Calculations on the gas-phase reaction tmeda → 2 CH3N(CH2)CH3 (tmeda: tetramethylethylenediamine) with ωB97M(2)//PBE0-D3(BJ) (remark: not checked against measurements) yield a reaction enthalpy at 298 K of 301.7 kJ/mol. With RPBE//PBE0-D3(BJ), we obtain for the gas-phase reaction cyclo[C(CH2CH3)(SiH3)CHCHCHCH] → cyclo[C(SiH3)CHCHCHCH] + C2H5 a reaction enthalpy at 298 K of 235.9 kJ/mol.